Calculated properties

Calculations on a surface O atom (bonded to 2 H and Hf; donating an H bond to Br; 0.4 Å above the adsorbate-free surface's top heavy atom) beside reacted HBr (split into Br (on Hf) and H (on O)) on hydroxyl-covered monoclinic HfO2(-111) with OH densities of 2.3 nm⁻² (terminal) and 2.3 nm⁻² (bridging) (θ = 0.76 nm⁻²) with PBEsol ΔSCF on r²SCAN+rVV10 geometries (remark: its lab check passed, but had no case like this; other products may be lower) yield a core-level O 1s binding energy (from the vacuum level of the adsorbate-free surface, calibrated to one measured line) of 538.48 eV and a core-level O 1s binding-energy shift (relative to the substrate's own line) of 3.13 eV.
Calculations on a surface O atom (bonded to Si, and to Si of the adsorbate; 0.6 Å below the adsorbate-free surface's top heavy atom; one of 3 alike) beside the adsorbed product of the step O-H* + (O)2SiHCl* → (O)3SiH* + HCl (earlier: SiHCl3 binds at O-H and loses Cl as HCl, then the grafted group loses Cl as HCl to another O-H) on a-SiO2 (4.1 OH/nm²) (θ = 0.69 nm⁻²) with HSE06 ΔSCF on r²SCAN+rVV10 geometries (remark: its lab check passed, but had no case like this; one small patch, and a learned potential made the glass; the surface is metastable, as it has a lower form; the product may have lower forms) yield a core-level O 1s binding energy (from the vacuum level of the adsorbate-free surface, calibrated to one measured line) of 538.31 eV and a core-level O 1s binding-energy shift (relative to the substrate's own line) of 0.14 eV.
Calculations on a surface O atom (bonded to 3 Al, and to W of the adsorbate; 0.1 Å above the adsorbate-free surface's top heavy atom) beside intact adsorbed W(NtBu)2(NMe2)2 on clean α-Al2O3(0001) surface (θ = 0.73 nm⁻²) with HSE06 ΔSCF on r²SCAN+rVV10 geometries (remark: its lab check passed, but had no case like this) yield a core-level O 1s binding energy (from the vacuum level of the adsorbate-free surface, calibrated to one measured line) of 535.60 eV and a core-level O 1s binding-energy shift (relative to the substrate's own line) of 0.36 eV.
With HSE06 ΔSCF on r²SCAN+rVV10 geometries, we obtain for a surface O atom (bonded to H and Ga, and to Ga of the adsorbate; donating an H bond to O; 0.2 Å below the adsorbate-free surface's top heavy atom) beside intact adsorbed GaEt3 on a-InGaZnO4 (6.9 OH/nm²) (θ = 0.86 nm⁻²) (remark: its lab check passed, but had no case like this; one small patch, and a learned potential made the glass; the surface is metastable, as it has a lower form) a core-level O 1s binding energy (from the vacuum level of the adsorbate-free surface, calibrated to one measured line) of 536.70 eV and a core-level O 1s binding-energy shift (relative to the substrate's own line) of 2.16 eV.
Calculations on a surface O atom (bonded to 3 Ru, and to Mo of the adsorbate; 0.3 Å above the adsorbate-free surface's top heavy atom) beside intact adsorbed MoO2Cl2 on Ru(0001)-(2×2) with 0.25 ML of O in hcp sites (θ = 0.99 nm⁻²) with r²SCAN ΔSCF on r²SCAN+rVV10 geometries (remark: its lab check passed, but had no case like this; at best metastable, as a reacted form is lower) yield a core-level O 1s binding energy (from the Fermi level, calibrated to one measured line) of 530.50 eV.
With PBEsol ΔSCF on r²SCAN+rVV10 geometries, we obtain for a surface O atom (bonded to H and Zr, and to C of the adsorbate; 0.7 Å above the adsorbate-free surface's top heavy atom) beside intact adsorbed hexafluoroacetylacetone (enol) on hydroxylated monoclinic ZrO2 (-111) facet with 4.5 μ-OH groups per nm² (θ = 0.75 nm⁻²) (remark: its lab check passed, but had no case like this; at best metastable, as a reacted form is lower; a bond of the surface opens) a core-level O 1s binding energy (from the vacuum level of the adsorbate-free surface, calibrated to one measured line) of 537.83 eV and a core-level O 1s binding-energy shift (relative to the substrate's own line) of 3.00 eV.